When Hg2PbSeTe2 (Cm) is calculated with PET-MAD-S 1.6 (machine-learned potential), the energy of formation is -0.30 eV per atom.